Simulation summary

formula	system	method	remark	result
clean (0001) facet of Ru	reaction HfCl4 → HfCl3* + Cl* at a full inhibitor layer of (dimethylamino)dimethyl(3,3,3-trifluoropropyl)silane (bound by SiMe2(C2H4CF3)(NMe2) → SiC7H15NF3* + ½ H2; 1.9 per nm²), less one molecule per cell,, 1.57 nm² cell, gas at 10 Pa	transition-state theory on optB88-vdW//r2SCAN+rVV10	not checked against measurements; an unconfirmed saddle; the inhibitors move aside, over an unknown barrier; the product can fall back, so it assumes a further step that takes 1 s; with estimated vibrations	log10 of the net turnover frequency in s⁻¹ at 150 °C, neglecting competing reactions -0.8; log10 of the net turnover frequency in s⁻¹ at 250 °C, neglecting competing reactions -0.6; log10 of the net turnover frequency in s⁻¹ at 350 °C, neglecting competing reactions -0.4
bare TiN(100) surface	reaction C4H7O* + H2 → butanal + H* at a full inhibitor layer of butanal (bound by butanal → C4H7O* + ½ H2; 5.6 per nm²), 1.78 nm² cell, gas at 10 Pa	transition-state theory on rev-vdW-DF2//r2SCAN+rVV10	r2SCAN+rVV10 missed its lab check on layers' densities and losses	kB T² d ln k/dT for the reaction from the adsorbed state at 250 °C 0.70 eV; log10 k_fwd (k_fwd in s⁻¹, adsorbed reactant) at 250 °C 5.7; decadic logarithm of the reverse reaction rate constant, k in s⁻¹, at 250 °C 12.3; kB T² d ln k_des/dT for the gaseous product at 250 °C 0.87 eV; log10 of the desorption rate constant of the gaseous product in s⁻¹ at 250 °C 10.6; base-10 logarithm of the reactive sticking coefficient, 250 °C -11.5
non-crystalline SiO2 with 4.1 surface OH groups per square nanometer	reaction O-H* + MoO2Cl2 → O-MoO2Cl* + HCl at a full inhibitor layer of phenylphosphonic acid (bound by PhPO3H2 + OH* → PC6H6O3* + H2O; 3.4 per nm²), 1.45 nm² cell, gas at 10 Pa	transition-state theory on ωB97M-V//r2SCAN+rVV10	not checked against measurements; a higher saddle may lie on the way; a surface atom is drawn up, over an unknown barrier; an unconfirmed saddle; one patch of a glass that a learned potential made; the slab has a lower form; with estimated vibrations	log10 k_fwd (k_fwd in s⁻¹, adsorbed reactant) at 400 °C -4.8
clean (111) facet of Cu	reaction HfCl4 → HfCl3* + Cl* at a full inhibitor layer of 1-hexene (bound by BuCHCH2 → C6H11* + ½ H2; 2.7 per nm²), less one molecule per cell,, 1.48 nm² cell	r2SCAN+rVV10	the inhibitors move aside, over an unknown barrier	interatomic distance between the reacting hafnium and chlorine atoms at the transition state 3.37 Å; interatomic distance between the reacting hafnium and copper atoms at the transition state 2.96 Å; interatomic distance between the reacting chlorine and copper atoms at the transition state 2.35 Å